Interstitial At in GeAt4O12 (P-1) was studied in HSE06, where its E(5+/4+) - E_VBM equals 0.92 eV and its E_CBM - E(5+/4+) equals 2.38 eV.

Within PBE0, N on O's site next to interstitial Li in monoclinic HfO2 (P21/c) (remark: some electrons of N_O–Li_i(-2) may be the host's own) is found to have an E(0/2-) - E_VBM of 6.03 eV.

Vanadium on the Ta site in O5TaV (P21/c) (site multiplicity 4, Wyckoff letter e, coordinates 0.06 0.25 0.36) was studied in r2SCAN with HSE06 band edges, where its E(0/1-) - E_VBM equals 2.60 eV, its E_CBM - E(0/1-) equals 1.00 eV, its E(1-/2-) - E_VBM equals 3.01 eV and its E_CBM - E(1-/2-) equals 0.59 eV.

Within r2SCAN+rVV10 with HSE06 band edges, substitutional F on the Se site in Ge4S3Se (P-1) (remark: further charges may be stable) is found to have an E(1+/1-) - E_VBM of 1.08 eV and an E_CBM - E(1+/1-) of 0.55 eV.

Within HSE06, the Sc–O complex (Sc_Si–O_i) in 4H-carborundum (remark: at or just beyond a band edge in HSE06) is found to have an E(2+/1+) - E_VBM of -0.10 eV and an E_CBM - E(2+/1+) of 3.24 eV.

Within HSE06, substitutional N on the Se site in Cu2MgSSe3Si (Cm) (Wyckoff site 4b, x = 0.12, y = 0.23, z = 0.74) (remark: further charges may be stable) is found to have an E(0/1-) - E_VBM of 0.47 eV and an E_CBM - E(0/1-) of 1.75 eV.

Si on the N site in BaN10Si7 (Pc) (on the 2a site, fractional coordinates 0.22, 0.16, 0.34) was studied in r2SCAN with HSE06 band edges (remark: further charges may be stable), where its E(0/1-) - E_VBM equals 3.15 eV and its E_CBM - E(0/1-) equals 2.13 eV.

Within r2SCAN with HSE06 band edges, a Ge-site vacancy in lutetium digermanate (Lu2Ge2O7) (P-1) (site multiplicity 2, Wyckoff letter i, coordinates 0.3, 0.33, 0.73) (remark: further charges may be stable) is found to have an E(3+/2+) - E_VBM of 1.06 eV, an E_CBM - E(3+/2+) of 4.24 eV, an E(2+/1+) - E_VBM of 1.55 eV, an E_CBM - E(2+/1+) of 3.75 eV, an E(1+/0) - E_VBM of 1.80 eV and an E_CBM - E(1+/0) of 3.50 eV.